Calculated properties

Calculations on a Si vacancy near the interface of Al2O3 on 4H-SiC(0001) (4.0 Å into the 4H-SiC from interface 2, the C face, (000-1), of 4H-SiC against Al2O3, at a site bonded to 4 C) with TASK (remark: one site in one model; a metastable level in HSE06; the defect moves or rebonds away from this site; the same calculation in HSE06 missed its lab check) yield a transition level above valence band of 4H-SiC (+2/+1) of 1.06 eV.
With r²SCAN+rVV10//rev-vdW-DF2, we obtain for the surface reaction CoCl2(ads) + SiCl3(ads) → CoCl(ads) + SiCl4(ads) on Co/Si-terminated CoSi2(110) (remark: the same calculation in rev-vdW-DF2 missed its lab check; the saddle is only one stage's, and another may be higher; a much lower path may exist; DFT didn't follow the whole path) an activation barrier from the separately adsorbed reactants of 2.27 eV.
With HSE06 on r²SCAN geometries, we obtain for an In atom (bonded to 4 O; to 5 O without the defect; 2.42 Å from the defect) at an O vacancy (charge +2; the missing O was bonded to 2 In and 2 Zn; nearest metals In at 2.4 Å, In at 2.5 Å, Zn at 2.6 Å, Zn at 2.6 Å and Zn at 3.4 Å) in amorphous In-Zn oxide (In:Zn = 1:5) (remark: such values missed their lab check, which had only other elements; a learned potential made the glass) a quadrupole coupling C_Q of ¹¹⁵In of -310 MHz.
Calculations on the Li–Sc complex (Li_Ga–Sc_Ga) in α-gallium nitride (spin-polarized, total moment 1 μB at charge state -1 and 0 μB at charge state -2) with HSE06 yield a mass-weighted displacement ΔQ between the charge states (-1/-2) of 1.78 amu^½ Å and a largest displacement of an atom between the charge states (-1/-2) of 0.19 Å.
Calculations on amorphous In2O3 with one added Ni atom (most stable site in each amorphous cell, cell-averaged) with r²SCAN+rVV10 on r²SCAN geometries (remark: not checked against measurements; a learned potential made the glass; charge or spin leaves the guest in some cells; an electronic state is unsure; a charge between them is left out, as it didn't stay on the guest; inside a band) yield a transition level above valence band (+2/-1) of 1.48 eV.
Calculations on the band of the Si-O stretch of OH bonded to Si and Ta (mixed with the Si-O stretch of OH bonded to Si; one mode per cell) at the reacting site before the step Ta-O-H* + HfCl4 → Ta-O-HfCl3* + HCl (earlier: TaCl5 binds at O-H and loses Cl as HCl, then H2O replaces the grafted group's Cl with OH, releasing HCl (four times)) on α-cristobalite SiO2(101) with a single-silanol density of 4.9 nm⁻² (A_cell = 1.6 nm²) with PBEsol (remark: not checked against measurements; rough, from few k-points) yield an infrared intensity (per cell, summed over both in-plane directions) of 570 km/mol.
With B3LYP-D4/C-PCM, we obtain for the first transition state in ZrO2 etching by aqueous HF with H3O⁺, modeled as Zr-O bond breaking in the Zr(OH)F2-OZr(OH)3 cluster (3 further explicit waters, etchant at 1 mol/L, its parts already together, a path on which the metal first binds the new group; at this point: Zr-F forms) a Zr-O distance (bond to the leaving group) of 1.967 Å, a magnitude of the imaginary frequency of 71 cm-1, a Zr-F distance (forming bond) of 2.663 Å and an angle between the forming bond and the bond to the leaving group of 75 degrees.
With optB88-vdW//rev-vdW-DF2, we obtain for Rh(EtCp)(CO)2 adsorbed on Rh(111) precovered with 5.7 NH per nm² (lateral cell area: 1.57 nm²) (remark: the same calculation in rev-vdW-DF2 missed its lab check on clean surfaces; it may split as it lands) a change in adsorption energy from the clean surface (positive if weaker) of 0.88 eV.
With r²SCAN molecular dynamics, we obtain for the recoil ejection of HfCl4 from the surface of rearranged form of bare monoclinic HfO2(001), then modified (O replaced by 2 Cl: 5.7 per nm²) (kick along the outward normal to the group HfCl4 as a whole with ligands that it shared with its neighbours, which has 2 Hf-O and 3 Cl-Hf bonds to the surface and whose Hf lies 2.26 Å below the highest atom, 1.06 nm² cell at 0 K, one trajectory after a recoil of 6.713 eV) (remark: may be off, as the trajectory didn't conserve energy well) a gain in potential energy (at 29.04 fs) of 1.71 eV, a gain in potential energy (at 62.04 fs) of 3.12 eV, a gain in potential energy (at 110.04 fs) of 4.31 eV, a gain in potential energy (at 188.04 fs) of 5.14 eV, a gain in potential energy (at 566.03 fs) of 4.42 eV and a gain in potential energy (at 707.02 fs) of 4.55 eV.
With DD-r²SCAN, we obtain for the Si–H complex (Si_N–H_i) in beta-silicon nitride (at the N site with 3 Si neighbors (average distance 1.74 Å), spin moment 1 μB in the -1 charge state and 0 μB in the -2 charge state, with the -2 charge state in a metastable structure) (remark: one charge is never the lowest (negative U); the pair isn't bound at some charges; such values missed their lab check) an emission width at 0 K (electron capture at charge -1) of 0.54 eV and an emission width at 0 K (hole capture at charge -2) of 0.55 eV.
With HISS + transition-state theory with r²SCAN prefactors, we obtain for interstitial H in amorphous In-Ga-Zn oxide (In:Ga:Zn = 4:1:1) (174-atom sample no. 4) (remark: a learned potential made the glass; the activation energy is too high, to judge by measurements) a log10 of the diffusivity's Arrhenius prefactor in cm²/s (charge +1, 100 to 400 °C) of -0.6.
Calculations on a random atom in amorphous oxide of Ga and Zn in the atomic ratio 1:1 (defects: none) with r²SCAN ΔSCF (remark: not checked against measurements; a learned potential made the glass) yield a core-level O 1s binding-energy shift (relative to its element's mean in the defect-free film, mean over the 5 sites where it's bonded to 3 Ga) of 0.21 eV, a core-level O 1s binding-energy shift (relative to its element's mean in the defect-free film, mean over the 12 sites where it's bonded to 1 Ga and 2 Zn) of -0.29 eV, a core-level O 1s binding-energy shift (relative to its element's mean in the defect-free film, mean over the 12 sites where it's bonded to 1 Ga and 3 Zn) of 0.03 eV, a core-level Zn 2p binding-energy shift (relative to its element's mean in the defect-free film, mean over 16 sites) of 0.13 eV, a core-level Zn 2p binding-energy shift (relative to its element's mean in the defect-free film, lowest of 16 sites) of -0.53 eV and a core-level Zn 2p binding-energy shift (relative to its element's mean in the defect-free film, highest of 16 sites) of 1.06 eV.